DFT results

According to DFT (PBEsol), a (110)-oriented surface of Ba₂GeO₂Te₂ (space group P2₁/m, no. 11) (9.3 Å slab) has an electron affinity (EA) of 2.27 eV. According to MS-B86bl, the Alᵢ⁰ defect in TiAgAl₃ (space group R3m, no. 160) (35-atom simulation cell, with respect to the elemental phases) (remark: doubtful: it includes the strain energy of another functional's geometry) has a defect formation enthalpy ΔHf of 2.78 eV. According to DFT (r2SCAN), Ti₃Ni (space group Cmcm, no. 63) has an atomic volume of 15.3 Å³/atom. At the PET-OMAD-S (machine-learned potential) level, Ag₂AlGaS₄ (space group C2, no. 5) shows an E_mix (ref. AgGaS₂ and AgAlS₂, both I4̄2d) of 1.397 meV per atom. At the N12 level, PtNi2Si3 (space group R3m) shows a density of states within about 0.4 eV of the Fermi energy of 0.411 states/eV per atom. According to MACE-MPA-0 (machine-learned potential), AlNb₂W₅ (space group Pm, no. 6) has an E_f of 0.01 eV per atom. According to hybrid DFT (HSE06), the Ga_Tl defect in LiTlSe₂ (space group I4̄2d, no. 122) (1 out of 8) has a theoretical maximum gap around the Fermi energy of 1.749 eV and a theoretical HOMO-LUMO gap of 1.749 eV. According to hybrid DFT (HSE06), a (110)-oriented surface of Cs₃Au₂Br (space group P4/mmm, no. 123) (5.9 Å slab) has a theoretical bandgap energy of 2.65 eV. According to optB88-vdW, Sr₂IrCd₂ (space group C2/m, no. 12) has a density of states within about 0.4 eV of the Fermi energy of 0.501 states/eV per atom. At the PBEsol+D3(BJ) level, Ga substituting for Ge in GeSi2O6 (space group C2/c) (1 in 4) shows a total spin magnetic moment of the cell of 1 μB and a maximum spin magnetic moment on a single atom of 0.097 μB. According to DFT (r2SCAN), the (10-11) surface of Co7Pt6 (space group R-3m) (8.1 Å film) has a workfunction of 4.88 eV. At the DFT (r2SCAN) level, a (112̄0)-oriented surface of Sc₃S₂ (space group R3̄m, no. 166) (5.3 Å slab) shows a density of states within about 0.2 eV of the Fermi energy of 0.975 states/eV per atom. According to SCAN+rVV10, TmIn₃ (space group Pm3̄m, no. 221) has an E_f of -0.51 eV per atom. At the DFT (r2SCAN) level, the Zr_Al defect in WAl₁₂ (space group Im3̄, no. 204) (1 out of 24) shows a unit cell dimension a of 7.586 Å, a doped-site bond distance d_avg, averaged over the 11 nearest neighbours of 2.890 Å and a relative variation of the volume per atom of 1.881 %. At the hybrid DFT (HSE06) level, a (101̄0)-oriented surface of Mg₃NiIn₃Ge₂ (space group P6̄2m, no. 189) (6.3 Å slab) shows a workfunction of 4.25 eV. At the DFT (PBEsol) level, MgTl₂CoF₆ (space group Fm3̄m, no. 225) shows a unit cell dimension a of 8.177 Å. According to DFT (r2SCAN), the Yᵢ⁰ defect in Y₃Zr₃TaN₈ (space group R3̄m, no. 166) (60-atom supercell) has a greatest distance moved by any host atom of 0.106 Å. At the DFT (r2SCAN) level, a neutral Fe-on-Si antisite in Fe3Si (space group P4/mmm) (32-atom cell) shows a density of states within about 0.4 eV of the Fermi energy of 0.739 states/eV per atom, a spin polarization P close to the Fermi level of -27.85 %, a total spin magnetic moment of the cell of 54.09 μB and a maximum spin magnetic moment on a single atom of 2.627 μB. At the DFT (PBEsol) level, YCo₂Ga₂ (space group Cmme, no. 67) shows a density of states within about 0.4 eV of the Fermi energy of 0.747 states/eV per atom. At the hybrid DFT (HSE06) level, a (110)-oriented film of TaPt (approximately 9 Å in thickness, {11-22}-oriented in the parent hexagonal frame, palladium in place of the outermost platinum) shows a workfunction of 4.32 eV. At the PET-MAD-S 1.6+D3(BJ) (machine-learned potential) level, the Sn_Se⁰ defect (next to 1 Pd and 2 Sn) in PdSnSe₄ (space group C2/m, no. 12) (36-atom simulation cell, with respect to the elemental phases) shows a defect formation enthalpy ΔHf of 0.63 eV. At the DFT (PBEsol) level, a (112̄0)-oriented surface of MnFeCoNi (space group P3m1, no. 156) (3.7 Å slab) (remark: doubtful: the cells may differ in a second way, such as a distortion that only some of them made, so their differences needn't come from the stated change) shows an average nearest-neighbour interatomic distance of 2.348 Å and a slab thickness between the outermost nuclei of 3.075 Å. At the HISS level, the Si_Al defect in Ca₂MnAlO₅ (space group Cm, no. 8) (1 out of 4) shows a total spin magnetic moment of the cell of 17 μB and a maximum spin magnetic moment on a single atom of 3.781 μB. According to AM05, the (110) surface of Ta5Fe (space group P4/mmm) (9.0 Å film) has a total magnetic moment per atom of 0.10 μ_B/atom. According to DFT (PBEsol), Hf substituting for Zr (14-fold site) in MgZr6N (space group P-1) (1 in 18) has a density of states within about 0.4 eV of the Fermi energy of 0.975 states/eV per atom. According to RPA@r2SCAN, Mg3V2O8 (space group R-3m) has an E_f of -2.73 eV per atom. At the MN15 level, the In_Ga defect (next to 1 As and 3 P) in Ga₃P₂As (space group P6₃mc, no. 186) (1 out of 24) shows a theoretical maximum gap around the Fermi energy of 3.183 eV and a theoretical HOMO-LUMO gap of 3.183 eV. According to DFT (r2SCAN), the Hᵢ⁰ defect in RbMgIrCl₆ (space group P312, no. 149) (27-atom supercell) has a total spin magnetic moment of the cell of 1 μB. At the DFT (PBEsol) level, CuCoTiSe4 (space group Imma) shows an E_f of -0.60 eV per atom. According to OFR2, YIr₂GaSi (space group P4/nmm, no. 129) (remark: doubtful: it includes the strain energy of another functional's geometry) has an E_f of -0.99 eV per atom. According to DFT (PBEsol), Ba₃Hf₂ZrP₆ (space group C2/m, no. 12) has an E_f of -1.18 eV per atom. At the HSE06+D3(BJ) level, the P_S defect (site 3 of 4) in TaNb₂WS₈ (space group P6̄m2, no. 187) (1 out of 32) (remark: doubtful: the cells may differ in a second way, such as a distortion that only some of them made, so their differences needn't come from the stated change) shows a substitution energy of 2.17 eV.